First-principles data

Crystal & Symmetry & System & Functional & Remark & Result \\
\hline
tetragonal zircon VBiO4 & I41/amd & - & HISS & - & theoretical band-gap energy 4.37 eV \\
Hf3Sn & Pm-3m & - & HSE06 & - & lowest zone-center optical phonon frequency (negative if imaginary) 113.1 1/cm \\
HfTaW4C4 & P2/m & - & r²SCAN & - & incompressibility 323 GPa \\
rhombohedral ScSbMn2O6 & R3 & - & optB86b-vdW & not the ground state & net magnetic moment μ 1.00 Bohr magnetons per atom \\
trigonal PtHf2S2Se4 & P3m1 & - & LDA & doubtful: the gap is so narrow that the bands may be inverted & harmonic mean of the directional hole effective masses 0.737 m_0 \\
orthorhombic NiCoZrHf & Amm2 & - & r²SCAN & - & lowest zone-center optical phonon frequency (negative if imaginary) 106.3 1/cm \\
monoclinic CdBeSe2 & Cm & at 1.5 GPa & PET-OMAD-S+D3(BJ) (machine-learned potential) & - & atomic volume 20.6 A^3/atom \\
monoclinic Au2Ag4NaRbS4 & C2/m & - & r²SCAN & doubtful: the cell and its end members may not have kept one structure & RbAg2AuS2–NaAg2AuS2 mixing energy (C2/m endmembers as reference) 5.851 meV atom⁻¹ \\
orthorhombic CuNCO & Cmcm & - & rVV10 & - & incompressibility 22 GPa \\
trigonal ZrAu2Cl6 & P-3m1 & - & r²SCAN & - & D_calc 3.639 g/cm^3; average nearest-neighbour interatomic distance 2.447 Å; a-axis lattice constant 7.617 Å; c 6.338 Å; average distance between Au and its 12 nearest neighbours 4.065 Å \\
hexagonal CdKP & P63/mmc & - & vdW-DF3-opt1 & - & E_f -0.39 eV atom⁻¹ \\
monoclinic PtHf3Se6Te2 & P2/m & - & r2SCAN+D3(BJ) & doubtful: the gap is so narrow that the bands may be crossed or inverted & theoretical band-gap energy 0.03 eV \\